DFT results

formula  case  method  remark  result
vacuum-separated Hf0.5Zr0.5O2 (001) slab containing 4 cation layers and constructed from the monoclinic structure (space group P21/c)  alternating Hf and Zr planes, 2 O per surface per 27 Å² cell replaced by 2 F each  r2SCAN+rVV10  not checked against measurements  mean bond length of F bound to 1 cation (at the face with the higher vacuum level) 1.89 Å; mean Bader charge of F bound to 1 cation (at the face with the higher vacuum level) -0.66 e; average bond length d_avg of F coordinated to 2 metal atoms at the surface with higher E_vac 2.08 Å; mean Bader charge q_B of fluorine with 2 cation neighbours at the face where the vacuum level is higher -0.74 e; average bond length d_avg of O coordinated to 3 metal atoms at the surface with higher E_vac 2.09 Å; mean Bader charge q_B of oxygen with 3 cation neighbours at the face where the vacuum level is higher -1.30 e
free-standing (100) slab of polar orthorhombic (Pca21) ZrO2 with 6 cation layers  polar axis along c, 2 O per surface replaced by 2 F each, per 26 Å² cell  r2SCAN+rVV10  not checked against measurements  mean d(cation–F) for 1-coordinate F at the surface 1.90 Å; Bader charge averaged over surface F atoms with 1 cation–F bond -0.66 e; mean bond distance from surface F to its 2 nearest-neighbor cations 2.11 Å; mean QTAIM charge of surface F with 2 nearest-neighbour cations -0.74 e; mean bond distance from surface O to its 3 nearest-neighbor cations 2.13 Å; mean QTAIM charge of surface O with 3 nearest-neighbour cations -1.33 e
a free-standing (100) film of 2 cation layers cut from polar orthorhombic (Pca21) HfO2  polar axis c, with 2 × (O replaced by 2 F) on each face per 25 Å² cell  r2SCAN+rVV10  not checked against measurements  mean d(cation–F) for 1-coordinate F at the surface 1.90 Å; Bader charge averaged over surface F atoms with 1 cation–F bond -0.66 e; mean bond distance from surface F to its 2 nearest-neighbor cations 2.09 Å; mean QTAIM charge of surface F with 2 nearest-neighbour cations -0.73 e; mean bond distance from surface O to its 3 nearest-neighbor cations 2.10 Å; mean QTAIM charge of surface O with 3 nearest-neighbour cations -1.32 e